At the HSE06+D3(BJ)//r²SCAN+rVV10 level, a 6-atom Co cluster on α-cristobalite SiO2(101) with 4.9 F per nm² (lowest form found, unreacted with the surface) (remark: the same calculation in r2SCAN+rVV10 missed its lab check; the program warned about an electronic state) shows an energy released per atom when isolated adatoms aggregate into the cluster (positive if exothermic) of 1.64 eV and a cohesive energy per atom of the adsorbed cluster, including its bonding to the surface, vs. free atoms (positive = bound) of 1.72 eV.
According to optB86b-vdW on r²SCAN geometries, migration of the Hf vacancy in hafnium (Hf) [P63/mmc] (self-diffusion) has a Q with thermal equilibrium vacancies of 3.25 eV.
According to r2SCAN, Mg-doped wurtzite ZnO with Mg on 16.7% of cation sites ((0001) film at 0% biaxial strain, one quasi-random Zn40Mg8O48 cell, uniform polarization reversal through the layered hexagonal structure) has a Ps = ΔP/2 along the c axis of 83.6 μC/cm2.
According to HSE06, the Pt interstitial (Pt_i) in bixbyite indium oxide (in the lowest form on its migration path) (remark: depends on the cell's size; not checked against measurements) has a V_rel (q = +2, EF = VBM) of 15.6 Å³ and a V_rel (q = +2, EF = CBM) of 27.5 Å³.
At the r2SCAN level, V_O–2H complex near the interface of a-HfO2 on a-In3GaZn2O8 (2.9 Å into the amorphous In3GaZn2O8 from interface 1) (remark: one site in one model; includes a wider rearrangement of the stack; a lower structure may be missing; not checked against measurements) shows a binding energy (positive if bound) relative to 2 separate atoms of interstitial H 6.3 Å into the amorphous In3GaZn2O8, Fermi level at the CBM of amorphous In3GaZn2O8 of -0.82 eV.
According to PBEsol on rescaled r²SCAN geometries, the N–vacancy complex in platinum (Pt) [Fm-3m] (remark: not checked against measurements; run without spin, though r2SCAN would give the crystal moments; a site further from the vacancy may bind it more) has a base-10 logarithm of the number of vacancies per host atom needed to bind half of the nitrogen atoms at 100 °C of -2.7, a base-10 logarithm of the number of vacancies per host atom needed to bind half of the nitrogen atoms at 400 °C of -2.0 and a base-10 logarithm of the number of vacancies per host atom needed to bind half of the nitrogen atoms at 800 °C of -1.7.
At the RPBE//rev-vdW-DF2 level, SiHI* -> SiH* + I* on RhSi(011) with the MnP structure, Si-terminated, in the b < a < c setting (remark: not checked against measurements) shows a ΔE_rxn (species adsorbed separately) of 0.07 eV.
According to PBEsol at r²SCAN's lattice, a defect pair of substitutional B on the Si site and substitutional P on the Si site (B_Si–P_Si) in β-silicon nitride (charge 0, C1 symmetry, local vibrational mode: the 2nd highest of 6, mostly of atoms other than the defect's P and B, in a phonon gap) (remark: its lab check passed, but had no case like this) has a ν_harm of 817 cm⁻¹.
According to a collision-limit estimate on r²SCAN-D4//PBE0-D3(BJ), the gas-phase reaction Fe(PF3)5 → Fe(PF3)4 + PF3 (remark: not checked against measurements) has a log10 k∞ (s⁻¹), upper bound, 200 °C of 0.3, a log10 k∞ (s⁻¹), upper bound, 300 °C of 3.9 and a log10 k∞ (s⁻¹), upper bound, 400 °C of 6.4.
At the ωB97M-V/C-PCM//B3LYP-D4 level, the aqueous cleavage of the B-O bond of B(OH)2-OSi(OH)3 (a cluster model of borosilicate glass) by acetic acid (3 further explicit waters, etchant at 1 mol/L, associative path) (remark: this method missed its lab check; the change with temperature is unreliable) shows a decadic logarithm of the Eyring–Polanyi rate per bond in s⁻¹ at 80 °C with etchant at 1 mol dm⁻³ of 1.4.
At the r2SCAN level, a Zn atom (neighbours O at 1.90, 1.91, 1.99 and 2.22 Å; nearest metal Zn at 2.68 Å; 2.7 Å from the defect) at an O vacancy (charge +2; the missing O was bonded to 2 Ga and 1 Zn; nearest metals Ga at 2.1 Å, Ga at 2.7 Å, Zn at 2.7 Å, Ga at 3.4 Å and Zn at 3.9 Å) in amorphous phase of InGaZnO4 (270 K/ps quench) (remark: not checked against measurements; a learned potential made the glass; without the cell's charged background, about 0.2 eV higher per unit of positive charge; with the core hole its sign may differ) shows an initial-state ΔBE(Zn 1s) vs. the Zn mean in the defect-free film of 0.40 eV and an initial-state contribution to the Zn 1s binding energy shift, referenced to the same atom with no defect present of 0.93 eV.
At the LDA level, Gd-doped wurtzite AlN with Gd on 16.7% of cation sites ((0001) film at +3% biaxial strain, one quasi-random Al40Gd8N48 cell) (remark: not checked against measurements) shows an a of 3.304 Å and a lattice constant c of 4.930 Å.
At the r²SCAN+rVV10//rev-vdW-DF2 level, solid Ta(C5Me5)(CH2tBu)2(NtBu) (CH2tBu has SMILES CC(C)(C)[CH2-]) (molecular crystal, space group P21/c, 4 formula units per primitive cell) (remark: the same calculation in rev-vdW-DF2 missed its lab check on differences between like compounds) shows a vibrationless sublimation energy Δ_subE at 0 K of 142.7 kJ mol⁻¹ and a ΔH_subl at 298 K (est., static energy less 2RT) of 137.8 kJ mol⁻¹.
At the r2SCAN level, a substrate-free layer, 1.18 nm thick, parallel to the (001) plane of niobium arsenide (NbAs) [I41md] (8 atomic layers, unlike faces with the top one Nb-terminated, with 8.3 F atoms/nm² adsorbed in an ordered layer on the top face, 300 K, current along the less conductive in-plane <100> axis) (remark: not checked against measurements; for the clean film: magnetic here, unlike the bulk, perhaps spuriously) shows a G_bal/G_bal,clean along the same crystal direction of 0.867.
According to harmonic transition-state theory on optB88-vdW//rev-vdW-DF2, CH3CH(CH3)O(ads) → CH3C(CH3)O(ads) + H(ads) on TiN(100) with mixed N/Ti termination (remark: the same calculation in rev-vdW-DF2 missed its lab check on barriers) has a log10 of the forward rate constant in s⁻¹ at 200 °C of 0.9, a log10 of the forward rate constant in s⁻¹ at 300 °C of 3.2, a log10 of the forward rate constant in s⁻¹ at 400 °C of 4.7 and a log10 of the backward rate constant in site⁻¹ s⁻¹ at 300 °C and unit coverages of 13.0.
At the ωB97M-V//r²SCAN+rVV10 level, the reaction Cl* + H* → HCl(g) (recombinative desorption) at two bonded surface atoms (Al-Cl and N-H) on otherwise adsorbate-free AlN(10-10) surface (1.23 nm² cell) (remark: r2SCAN+rVV10 missed its lab check on barriers; no saddle was found) shows an Ea of 3.51 eV.
According to RPBE//rev-vdW-DF2, the reaction SiCl* → Cl* + Si* on Si-terminated TiSi(210) (axes b < c < a) has an Ea from the adsorbed reactant of 0.16 eV.
According to B2GP-PLYP-D3(BJ)//ωB97X-D3(BJ), gaseous H2SO4 (name: sulfuric acid) (remark: not checked against measurements) has an adiabatic EA (anion relaxes to weakly associated fragments) of 1.95 eV and a vertical photodetachment energy of the anion (loosely associated fragments) of 4.02 eV.
According to binary-encounter-Bethe (BEB) theory on Hartree-Fock orbitals with an ωB97M-V threshold, gaseous BH3(PMe3) (name: trihydrido(trimethylphosphine)boron) (remark: not checked against measurements) has a ⟨σ_ion v⟩ for Maxwellian electrons at kT_e = 2 eV of 3.1e-16 m³/s, a ⟨σ_ion v⟩ for Maxwellian electrons at kT_e = 3 eV of 2.7e-15 m³/s, a ⟨σ_ion v⟩ for Maxwellian electrons at kT_e = 5 eV of 1.9e-14 m³/s and a ⟨σ_ion v⟩ for Maxwellian electrons at kT_e = 10 eV of 1e-13 m³/s.
At the PBEsol level, Heusler GeLiPd2 [Fm-3m] (r2SCAN structure) (remark: the lattice has imaginary phonons at 295 K in one or more functionals) shows a G/A (ballistic) across (001) of 0.961 ×10¹⁵ S/m², a G/A (ballistic) across (110) of 0.946 ×10¹⁵ S/m² and a G/A (ballistic) across (111) of 0.952 ×10¹⁵ S/m².
At the r²SCAN with HSE06 band edges level, substitutional In on the Ti site (In_Ti) in rutile titanium dioxide (in the growth that favours it most, with chemical potentials relative to the elements of -3.01 eV for In and -7.76 eV for Ti) (remark: not checked against measurements) shows a formation energy in the +1 charge state with the Fermi level at the valence band maximum of 2.65 eV, a formation energy in the -1 charge state with the Fermi level at the valence band maximum of 2.42 eV and a defect formation energy at mid-gap of 0.73 eV.
At the B3LYP-D4/C-PCM level, the second intermediate in the aqueous cleavage of the Si-Si bond of SiH2(OH)-SiH(SiH3)2 (a cluster model of silicon) by F⁻ (3 further explicit waters, etchant at 1 mol/L, associative path; at this point: with the bond broken and a new group on the center) shows a silicon–silicon separation along the bond to the leaving group of 4.390 Å, a silicon–fluorine distance in the new bond of 1.638 Å and an entering group–reaction centre–leaving group bond angle of 83 deg.
According to HSE06 (relaxed in HSE06), the N_O defect in a-In-Ga-Zn-O with a cation ratio of In:Ga:Zn = 3:1:2 (at an O site originally bonded to Ga at 1.85 Å, Zn at 2.02 Å, Zn at 2.05 Å, In at 2.11 Å) (remark: a learned potential made the glass; not checked against measurements, and a related check on crystals missed; the RPA puts such levels lower in energy; one site in one model; includes a lasting rearrangement of the glass) has a (+/-) thermodynamic transition level below the conduction band edge of 0.47 eV.
According to B3LYP-D4/C-PCM, the first transition state in the aqueous cleavage of the Si-N bond of Si(OSiH3)2(NH2)-NHSiH3 (a cluster model of silicon oxynitride) by acid hydrolysis with H3O⁺ (3 further explicit waters, etchant at 1 mol/L, associative path; at this point: Si-O forms) has a Si–N_LG distance (LG: leaving group) of 1.712 Å, an absolute value of the imaginary frequency of 101 cm⁻¹, a length of the forming Si–O bond of 2.296 Å and an angle between the forming bond and the leaving-group bond of 84 deg.
According to ωB97M-V/SMD//B3LYP-D4, the first transition state in the aqueous cleavage of the Si-H bond of Si(OSiH3)3-H (a cluster model of silicon's native oxide) by OH⁻ (3 further explicit waters, etchant at 1 mol/L, associative path; at this point: Si-O forms and H transfer) has a Wiberg bond index (WBI) for the Si-H bond to the departing group of 0.84, a q_IAO(central Si) of 1.67 e, an IAO charge on the leaving H of -0.21 e and a Wiberg bond order (WBO) of the forming silicon–oxygen bond of 0.06.
According to r²SCAN+rVV10, w-Al0.67Sc0.33N with 18.8% Ge and 6.25% compensating vacancies on the cation sublattice (stress-free, one quasi-random Al20Sc16Ge9N48 cell) has a ρ of 3.853 g/cc, an effective polar-mode frequency perpendicular to the c-axis of 577 cm⁻¹ and an effective polar phonon frequency parallel to c of 421 cm⁻¹.
According to B2GP-PLYP-D3(BJ)//ωB97X-D3(BJ), the gas-phase dissociation WOCl4(PMe3) → WCl4(PMe3) + O (remark: not checked against measurements) has a bond dissociation energy D_0 of 5.88 eV.
According to RPBE//rev-vdW-DF2, CHCHNH2(ads) → CHCHNH(ads) + H(ads) on NiAl(110) with mixed Al/Ni termination has an Ea from the adsorbed reactant of 0.55 eV.
At the DD-RSH-CAM level, the Cu interstitial (Cu_i) in ordered Hf0.5Zr0.5O2 [Cmmm] (remark: a lower state may be missing; this method missed its lab check on levels) shows a 0–0 transition energy for hole capture starting from charge state +1 of 4.01 eV, a relaxation energy E_rel (hole capture, initial charge +1) of 1.57 eV, an average vibrational quantum for hole capture by a center of charge +1 of 58 meV, a classical hole capture barrier (q = +1) of 0.94 eV, a PL peak position for radiative hole capture by the +1 charge state of 2.44 eV and a full width at half maximum of the emission band at 300 K for hole capture at charge +1 of 0.79 eV.
At the HSE06 level, Ge on Ga's site next to a vacancy of Ga in wurtzite GaN [P63mc] (in its lowest form at each charge) (remark: not checked against measurements) shows a P_min (q = -2, EF at VBM), lowest principal value of the elastic dipole tensor Pij (P > 0 for expansion) of 1.3 eV, an intermediate principal component of the defect elastic dipole in charge state -2, Fermi energy at the valence-band maximum, positive for a defect that expands the host of 1.8 eV and a maximum principal elastic dipole, charge -2, EF − E_VBM = 0 (positive for expansion) of 4.9 eV.
According to one-shot HSE06 on r²SCAN+rVV10 orbitals and geometries, a free-standing wurtzite (P6_3mc) ZnO(10-10) slab with 8 cation layers (bare) (remark: this method missed its lab check; the k-mesh can miss a band edge) has an ionization energy from the bulk VBM averaged over both surfaces of 7.32 eV.
According to PBE0-D3(BJ), gaseous SiF4 has a dipole moment of 0.00 D, an energy of the highest occupied molecular orbital of -12.80 eV, a calculated HOMO–LUMO gap of 12.28 eV, a vibrational zero-point energy of 33.0 kJ mol⁻¹, a molar entropy under standard conditions of pressure, 298 K of 284 J/(mol K) and a wavenumber of the strongest IR-active mode in the harmonic approximation of 1026 cm⁻¹.